compound  theory  remark  reaction enthalpy at 298 K [kJ/mol]
gas-phase reaction SiHCl3 → SiCl2 + HCl  rev-vdW-DF2//PBE0-D3(BJ)  not checked against measurements  207.7